{"formula": "Si4GeSn3", "sg": "R3m", "case": "neutral Sn-on-Si antisite (site 4 of 4), 32-atom cell, from the pure elements", "xc": "DFT (LDA)", "remark": "doubtful: it includes the strain energy of another functional's geometry", "formation enthalpy [eV]": 0.04}
{"formula": "monoclinic W2MoGe2Si4", "sg": "Cm", "case": "neutral N(i) defect, 27 atoms per supercell", "xc": "DFT (PBE)", "maximum host-atom displacement [Å]": 0.191}
{"formula": "rhombohedral PdZnAl4(11-20)", "sg": "R-3m", "case": "film thickness 6.2 Å", "xc": "DFT (PBEsol)", "surface energy γ [J/m^2]": 1.29}
{"formula": "cubic ordered Mg0.5Zn0.5Al2O4", "sg": "F-43m", "xc": "DFT (PBE)", "remark": "doubtful: it includes the strain energy of another functional's geometry", "energy relative to the composition-weighted average of MgAl2O4 and ZnAl2O4 in their Fd-3m forms [meV/atom]": -1.749}
{"formula": "wolframite-type indium orthoniobate(001)", "case": "film thickness 10.3 Å", "xc": "DFT (LDA)", "ionization potential [eV]": 6.88}
{"formula": "trigonal TiSn2S3Se3", "sg": "P3m1", "case": "neutral S(Sn) defect (site 1 of 2), relative to the pure elements, supercell of 36 atoms", "xc": "DFT (LDA)", "remark": "doubtful: it includes the strain energy of another functional's geometry", "formation enthalpy [eV]": 2.00}
{"formula": "trigonal TiZr2N3", "sg": "P-3m1", "case": "neutral V(Ti) defect, 24 atoms per supercell", "xc": "DFT (PBE)", "average outward displacement of the defect's nearest neighbors [Å]": 0.105, "maximum host-atom displacement [Å]": 0.105}
{"formula": "orthorhombic ordered Hf0.5Zr0.5O2(100)", "sg": "Cmmm", "case": "film thickness 6.9 Å", "xc": "DFT (PBE)", "ionization potential [eV]": 7.31}
{"formula": "MnNiCl4", "case": "In substituting for Mn in a sheet, 16.7% In", "xc": "hybrid DFT (HSE06)", "computed largest energy gap near the Fermi level [eV]": 3.049, "computed energy separation between the highest filled and lowest empty states [eV]": 0.068, "cell spin magnetic moment [μB]": 36, "maximum atom-resolved spin moment [μB]": 4.551}
{"formula": "trigonal Mg2Pb3SnS6", "sg": "P3m1", "case": "Sb(S) defect (site 2 of 6), 1 in every 18 substituted", "xc": "SevenNet-0 (machine-learned potential)", "substitution energy E_sub [eV]": 1.67}
{"formula": "SnGeO4", "sg": "Cmmm", "case": "neutral O vacancy (next to 1 Ge and 2 Sn), 24-atom cell, from the pure elements", "xc": "DFT (PBEsol)", "formation enthalpy [eV]": 3.85}
{"formula": "hexagonal indium(III) nitride(10-10)", "case": "film thickness 9.3 Å", "xc": "PET-MAD-S 1.6 (machine-learned potential)", "surface energy γ [J/m^2]": 1.39}